Simulation summary

MnIr2Al3 (P4/mmm), (101) surface, 11.2 Å film by DFT-PBEsol → mean density of states in a window of roughly ±0.2 eV centred on E$_{F}$ 0.526 states/eV per atom, near-E$_{F}$ spin polarization -41.49 %, largest local spin magnetic moment μ$_{spin}$ 2.812 Bohr magnetons
monoclinic V$_{5}$Ru$_{2}$ (C2/m), (100) surface, 9.3 Å thick layer by DFT-PBEsol → mean density of states in a window of roughly ±0.2 eV centred on E$_{F}$ 1.075 states/eV per atom
rhombohedral V$_{7}$Co$_{6}$ (R$\bar{3}$m), (10$\bar{1}$1) surface, 11.9 Å thick layer by r2SCAN+rVV10 → mean density of states in a window of roughly ±0.2 eV centred on E$_{F}$ 1.327 states/eV per atom
tetragonal Fe$_{4}$Pt$_{4}$Ni (I4/mmm), (100) surface, 16.1 Å thick layer by DFT (r2SCAN) → mean density of states in a window of roughly ±0.2 eV centred on E$_{F}$ 0.725 states/eV per atom, near-E$_{F}$ spin polarization -64.37 %, largest local spin magnetic moment μ$_{spin}$ 3.257 Bohr magnetons
orthorhombic CoPt$_{3}$ (Pmmm), (110) surface, 6.6 Å thick layer by DFT (r2SCAN) → mean density of states in a window of roughly ±0.2 eV centred on E$_{F}$ 0.997 states/eV per atom, largest local spin magnetic moment μ$_{spin}$ 2.309 Bohr magnetons
monoclinic MnCu$_{2}$Zn$_{6}$ (C2/m), (010) surface, 5.7 Å thick layer by hybrid DFT (HSE06) (remark: not the ground state) → mean density of states in a window of roughly ±0.2 eV centred on E$_{F}$ 0.313 states/eV per atom, near-E$_{F}$ spin polarization -15.27 %, largest local spin magnetic moment μ$_{spin}$ 4.312 Bohr magnetons
CaMgAu2 (R-3m), (11-20) surface, 4.7 Å film by hybrid DFT (HSE06) → mean density of states in a window of roughly ±0.2 eV centred on E$_{F}$ 0.374 states/eV per atom
tetragonal RhGa$_{4}$ (P$\bar{4}$2$_{1}$c) by OFR2 → mean density of states in a window of roughly ±0.2 eV centred on E$_{F}$ 0.278 states/eV per atom
cubic MgRh$_{2}$Si (Fm$\bar{3}$m), (110) surface, 6.3 Å thick layer by hybrid DFT (HSE06) → mean density of states in a window of roughly ±0.2 eV centred on E$_{F}$ 0.335 states/eV per atom
Ta2CN (P-6m2), (11-20) surface, 7.4 Å film by r2SCAN+SOC → mean density of states in a window of roughly ±0.2 eV centred on E$_{F}$ 0.528 states/eV per atom
CdSn2As2 (R-3m) by DFT-PBEsol → mean density of states in a window of roughly ±0.2 eV centred on E$_{F}$ 0.281 states/eV per atom
monoclinic AuSb$_{2}$S$_{2}$ (P2$_{1}$/m), ultrathin sheet, layer count 1 by r2SCAN+SOC (remark: doubtful: the k-mesh, or the interpolation on it, may be too coarse) → mean density of states in a window of roughly ±0.2 eV centred on E$_{F}$ 0.210 states/eV per atom